DFT results

- chalcopyrite copper gallium telluride, temperature: 300: r²SCAN lattice thermal conductivity along c at 300 K by the Boltzmann equation in r2SCAN 11.88 W/(m K); vs observed: thermal conductivity 0.064 W/(cm K), or 6.4 W/(m K) (chalcopyrite)
- GePN3 in Cc, temperature: 300: r²SCAN lattice thermal conductivity along c at 300 K by the Boltzmann equation in r2SCAN 57.50 W/(m K)
- MgZnPtO$_{4}$ in P4$_{1}$22, tetragonal, temperature: 300: r²SCAN lattice thermal conductivity along c at 300 K by the Boltzmann equation in r2SCAN 32.57 W/(m K)
- ordered Cd$_{0.2}$Zn$_{0.8}$S in I$\bar{4}$, tetragonal, temperature: 300: r²SCAN lattice thermal conductivity along c at 300 K by the Boltzmann equation in r2SCAN 13.41 W/(m K)
- MgSb$_{2}$Se$_{4}$ in C2/m, monoclinic, temperature: 300: r2SCAN+rVV10 lattice thermal conductivity along c at 300 K by the Boltzmann equation in r2SCAN 0.72 W/(m K)
- La3BiS6 in P21/m, temperature: 300: r²SCAN lattice thermal conductivity along c at 300 K by the Boltzmann equation in r2SCAN 0.80 W/(m K)
- CdZn$_{4}$Se$_{4}$S in I$\bar{4}$, tetragonal, temperature: 300: r²SCAN lattice thermal conductivity along c at 300 K by the Boltzmann equation in r2SCAN 7.53 W/(m K)
- Sr$_{2}$BeO$_{3}$ in C2/c, monoclinic, temperature: 300: r²SCAN lattice thermal conductivity along c at 300 K by the Boltzmann equation in r2SCAN 3.08 W/(m K)
- Sc2OSe2 in Pnma, temperature: 300: r²SCAN lattice thermal conductivity along c at 300 K by the Boltzmann equation in r2SCAN 2.69 W/(m K)
- Li2MgHfS4 in C2/m, temperature: 300: r2SCAN+rVV10 lattice thermal conductivity along c at 300 K by the Boltzmann equation in r2SCAN 2.27 W/(m K)
- ZrSnO4 in P2/c, temperature: 300: r²SCAN lattice thermal conductivity along c at 300 K by the Boltzmann equation in r2SCAN 13.66 W/(m K)
- AlGeTe$_{3}$ in R$\bar{3}$, rhombohedral, temperature: 300: r2SCAN+D4 lattice thermal conductivity along c at 300 K by the Boltzmann equation in r2SCAN 1.05 W/(m K)
- InGeTe in R$\bar{3}$m, rhombohedral: r2SCAN+rVV10 (remark: without scattering by electrons) lattice thermal conductivity along c at 300 K by the Boltzmann equation in r2SCAN 1.70 W/(m K)
- kesterite-type Cu$_{2}$ZnSiTe$_{4}$, temperature: 300: r²SCAN lattice thermal conductivity along c at 300 K by the Boltzmann equation in r2SCAN 7.78 W/(m K)
- Mg3ZnTe4 in I-42m, temperature: 300: r2SCAN+rVV10 lattice thermal conductivity along c at 300 K by the Boltzmann equation in r2SCAN 10.77 W/(m K)
- SnZnAg2TeS3 in P1, temperature: 300: r²SCAN lattice thermal conductivity along c at 300 K by the Boltzmann equation in r2SCAN 0.67 W/(m K)
- CdGaSbTe in R3m, rhombohedral, temperature: 300: r2SCAN+rVV10 lattice thermal conductivity along c at 300 K by the Boltzmann equation in r2SCAN 6.07 W/(m K)
- Zn$_{3}$Al$_{2}$Te$_{6}$ in C2, monoclinic, temperature: 300: r2SCAN+rVV10 lattice thermal conductivity along c at 300 K by the Boltzmann equation in r2SCAN 6.42 W/(m K)
- MgCd$_{2}$Te$_{3}$ in Cc, monoclinic, temperature: 300: r2SCAN+rVV10 lattice thermal conductivity along c at 300 K by the Boltzmann equation in r2SCAN 3.71 W/(m K)
- Ca$_{3}$SnTe$_{4}$ in R$\bar{3}$m, rhombohedral, temperature: 300: r²SCAN lattice thermal conductivity along c at 300 K by the Boltzmann equation in r2SCAN 1.97 W/(m K)
- hexagonal yttrium oxysulphide, temperature: 300: r²SCAN lattice thermal conductivity along c at 300 K by the Boltzmann equation in r2SCAN 12.55 W/(m K)
- CuMg$_{2}$InSe$_{4}$ in I$\bar{4}$2m, tetragonal, temperature: 300: r²SCAN lattice thermal conductivity along c at 300 K by the Boltzmann equation in r2SCAN 5.84 W/(m K)
- Cu$_{2}$MgSiSe$_{2}$S$_{2}$ in C2, monoclinic: r²SCAN lattice thermal conductivity along c at 300 K by the Boltzmann equation in r2SCAN 4.81 W/(m K)
- ordered Mg$_{0.5}$Zn$_{0.5}$O in Pna2$_{1}$, orthorhombic, temperature: 300, grain: 20: r²SCAN lattice thermal conductivity along c at 300 K by the Boltzmann equation in r2SCAN 27.00 W/(m K)
- HfPtSn in F-43m, temperature: 300, grain: 20: r2SCAN+rVV10 lattice thermal conductivity along c at 300 K by the Boltzmann equation in r2SCAN 18.42 W/(m K); vs observed: thermal conductivity 14.9 W/(m K) (half-Heusler, 298 K)
- ScInS3 in I41/amd, temperature: 300: r²SCAN lattice thermal conductivity along c at 300 K by the Boltzmann equation in r2SCAN 3.31 W/(m K)
- Sr$_{3}$P$_{4}$ in Fdd2, orthorhombic, temperature: 300: r²SCAN lattice thermal conductivity along c at 300 K by the Boltzmann equation in r2SCAN 2.57 W/(m K)
- CdInPS in Pmn2$_{1}$, orthorhombic, temperature: 300: r²SCAN lattice thermal conductivity along c at 300 K by the Boltzmann equation in r2SCAN 14.34 W/(m K)
- PbZrO$_{4}$ in P2/c, monoclinic, temperature: 300: r²SCAN lattice thermal conductivity along c at 300 K by the Boltzmann equation in r2SCAN 10.36 W/(m K)
- PtSnO$_{4}$ in P2/m, monoclinic, temperature: 300: r²SCAN lattice thermal conductivity along c at 300 K by the Boltzmann equation in r2SCAN 22.28 W/(m K)
- La$_{3}$SnS$_{6}$ in Cm, monoclinic, temperature: 300, grain: 20: r2SCAN+rVV10 lattice thermal conductivity along c at 300 K by the Boltzmann equation in r2SCAN 1.47 W/(m K)
- ZnAlSbTe in Pmn2$_{1}$, orthorhombic, temperature: 300: r²SCAN lattice thermal conductivity along c at 300 K by the Boltzmann equation in r2SCAN 13.60 W/(m K)